Computed values

Within DFT-r2SCAN, rock-salt AmS is found to have a J$_{s}$ of 1.67 T and a spin polarization ratio at the Fermi level of 62 %.

orthorhombic Ba$_{3}$Au (Cmcm) was studied in r²SCAN+rVV10, where its J$_{s}$ equals 0.032 T and its spin polarization ratio at the Fermi level equals 36 %.

Sr2NpPuO6 (P21/c) was studied in DFT-r2SCAN, where its J$_{s}$ equals 0.52 T.

Within r²SCAN+U, hexagonal Pu$_{3}$I$_{3}$Cl$_{5}$ (P-62m) is found to have a J$_{s}$ of 0.45 T and a spin polarization ratio at the Fermi level of 100 %.

Within r²SCAN+U+rVV10, monoclinic NaV$_{2}$Cl$_{8}$ (C2/m) is found to have a J$_{s}$ of 0.11 T and a spin polarization ratio at the Fermi level of 100 %.

Within DFT-r2SCAN, Pd3Cu (Imm2) is found to have a J$_{s}$ of 0.14 T and a spin polarization ratio at the Fermi level of -41 %.

monoclinic La$_{4}$FeAu (C2/c) was studied in DFT-r2SCAN, where its J$_{s}$ equals 0.041 T and its spin polarization ratio at the Fermi level equals 2 %.

hexagonal Y$_{6}$PtSb$_{2}$ (P-62m) was studied in r²SCAN+rVV10, where its J$_{s}$ equals 0.20 T and its spin polarization ratio at the Fermi level equals 31 %.

Cs3Co2Br8 (R-3m) was studied in r²SCAN+U+rVV10, where its J$_{s}$ equals 0.13 T and its spin polarization ratio at the Fermi level equals 86 %.

monoclinic Na$_{2}$NpPuCl$_{8}$ (P2/m) was studied in r²SCAN+U, where its J$_{s}$ equals 0.033 T.

Within DFT-r2SCAN, tetragonal Nb$_{2}$CrIr$_{9}$ (P4/mmm) is found to have a J$_{s}$ of 0.10 T and a spin polarization ratio at the Fermi level of 37 %.

Within DFT-r2SCAN, trigonal K$_{3}$PbCu$_{2}$F$_{9}$ (P-3m1) is found to have a J$_{s}$ of 0.10 T and a spin polarization ratio at the Fermi level of -100 %.

monoclinic Rb$_{2}$Pa$_{2}$PuTe$_{6}$ (C2/m) was studied in r²SCAN+rVV10, where its J$_{s}$ equals 0.21 T and its spin polarization ratio at the Fermi level equals 100 %.

Within r²SCAN+U, NaMnCrCl6 (P-31c) is found to have a J$_{s}$ of 0.44 T.

Within DFT-r2SCAN, rhombohedral BaAg$_{3}$F$_{12}$ (R-3c) is found to have a J$_{s}$ of 0.050 T and a spin polarization ratio at the Fermi level of -99 %.

AgNiF6 (R-3) was studied in r²SCAN+U, where its J$_{s}$ equals 0.12 T.